Simulation summary

Formula & Symmetry & Case & Theory & Remark & Defect formation energy [eV] \\
\hline
rhombohedral AlGa$_{6}$As$_{6}$Sb & R3m & neutral As vacancy ($\mathrm{V_{As}}$) (site 5 of 6), 42-atom cell, from the pure elements & LDA & doubtful: it includes the strain energy of another functional's geometry & 3.40 \\
cubic Nb-Ir-Cu compound NbIrCu$_{4}$ & F-43m & neutral Cu antisite on the Ir site ($\mathrm{Cu_{Ir}}$), 24-atom cell, from the pure elements & optB86b-vdW & doubtful: it includes the strain energy of another functional's geometry & 1.46 \\
Ca4Mg & I4/m & neutral Mg-on-Ca antisite, 25-atom cell, Ca-rich & PBEsol & - & 0.20 \\
CaInClBr2 & Cmcm & neutral Cl vacancy, 30-atom cell, from the pure elements & r2SCAN+rVV10 & - & 4.27 \\
monoclinic calcium cadmium iodide Ca$_{2}$CdI$_{6}$ & C2/m & neutral I vacancy ($\mathrm{V_{I}}$) (next to 2 Ca and 1 Cd), 27-atom cell, from the pure elements & rVV10 & - & 3.17 \\
ZrNi4Cu & F-43m & neutral Cu vacancy, 24-atom cell, from the pure elements & PBEsol & - & 1.86 \\
orthorhombic Cd$_{3}$PbSeTe$_{3}$ & Pmm2 & neutral Pb vacancy ($\mathrm{V_{Pb}}$), 32-atom cell, from the pure elements & r2SCAN+SOC & doubtful: it includes the strain energy of another functional's geometry & 1.58 \\
rhombohedral indium gallium phosphide InGa$_{5}$P$_{6}$ & R3 & neutral P self-interstitial ($\mathrm{P_{i}}$), 24-atom cell, from the pure elements & LDA & doubtful: it includes the strain energy of another functional's geometry & 2.61 \\
cubic nickel thallium osmium oxide NiTl$_{2}$OsO$_{6}$ & Fm-3m & neutral Tl vacancy ($\mathrm{V_{Tl}}$), 40-atom cell, from the pure elements & r2SCAN & not the ground state; doubtful & 1.97 \\
NiGe2 & Fm-3m & neutral Ge-on-Ni antisite, 24-atom cell, Ni-rich & r2SCAN & - & 2.68 \\
A15 Fe & Pm-3n & neutral Fe vacancy (14-fold site), 32-atom cell, from the pure elements & SevenNet-l3i5 (machine-learned potential) & - & 1.17 \\
trigonal Ca-Cu-In compound CaCuIn & P31m & neutral Cu vacancy ($\mathrm{V_{Cu}}$) (next to 3 Ca and 6 In), 27-atom cell, from the pure elements & LDA & doubtful: it includes the strain energy of another functional's geometry & 0.44 \\
monoclinic Al$_{2}$Ga$_{2}$P$_{3}$As & C2 & neutral Al vacancy ($\mathrm{V_{Al}}$), 32-atom cell, from the pure elements & LDA & doubtful: it includes the strain energy of another functional's geometry & 4.60 \\
tetragonal Ga$_{2}$In$_{4}$P$_{3}$As$_{3}$ & P-4m2 & neutral As antisite on the In site ($\mathrm{As_{In}}$) (site 1 of 2), 24-atom cell, from the pure elements & vdW-DF-C09 & doubtful: it includes the strain energy of another functional's geometry & 1.70 \\
monoclinic HgAgPS$_{4}$ & Pc & neutral P antisite on the Hg site ($\mathrm{P_{Hg}}$), 28-atom cell, from the pure elements & MACE-MPA-0 (machine-learned potential) & - & 1.54 \\
trigonal In$_{6}$PAs$_{4}$Sb & P3m1 & neutral In vacancy ($\mathrm{V_{In}}$) (site 2 of 6), 36-atom cell, from the pure elements & GAM & doubtful: it includes the strain energy of another functional's geometry & 3.27 \\
orthorhombic La-Ag-Zn-Al compound La$_{2}$Ag$_{4}$ZnAl$_{3}$ & C222 & neutral La self-interstitial ($\mathrm{La_{i}}$), 30-atom cell, from the pure elements & HSE06 & doubtful: it includes the strain energy of another functional's geometry & 3.35 \\
tetragonal Zr-Ti-Sn compound Zr$_{2}$TiSn & P4/mmm & neutral Ti vacancy ($\mathrm{V_{Ti}}$), 32-atom cell, from the pure elements & HSE06 & doubtful: it includes the strain energy of another functional's geometry & 1.36 \\
tetragonal Sr-Au-In-Ga compound Sr$_{2}$Au$_{4}$InGa$_{3}$ & P-4m2 & neutral Au vacancy ($\mathrm{V_{Au}}$) (site 3 of 3), 30-atom cell, from the pure elements & r2SCAN+SOC & doubtful: it includes the strain energy of another functional's geometry & 1.53 \\
hexagonal Y-Cu-Al compound YCu$_{3}$Al$_{2}$ & P6/mmm & neutral Al vacancy ($\mathrm{V_{Al}}$), 54-atom cell, from the pure elements & rev-vdW-DF2 & doubtful: it includes the strain energy of another functional's geometry & 1.46 \\
tetragonal MnZnAsO & P4/nmm & neutral As vacancy ($\mathrm{V_{As}}$), 32-atom cell, from the pure elements & HSE06 & doubtful: it includes the strain energy of another functional's geometry & -0.14 \\
trigonal tantalum niobium vanadium nitride Ta$_{2}$NbV$_{2}$N$_{5}$ & P3m1 & neutral Nb antisite on the Ta site ($\mathrm{Nb_{Ta}}$) (site 2 of 2), 40-atom cell, from the pure elements & HSE06 & doubtful: it includes the strain energy of another functional's geometry & 0.01 \\
monoclinic barium lutetium bismuth oxide Ba$_{2}$LuBiO$_{6}$ & C2/m & neutral O vacancy ($\mathrm{V_{O}}$) (5-fold site), 30-atom cell, from the pure elements & r2SCAN & - & 3.00 \\
orthorhombic Au-Ag-In-Sn compound Au$_{7}$AgIn$_{6}$Sn$_{2}$ & Pmm2 & neutral Au vacancy ($\mathrm{V_{Au}}$) (site 2 of 5), 32-atom cell, from the pure elements & r2SCAN & - & 0.77 \\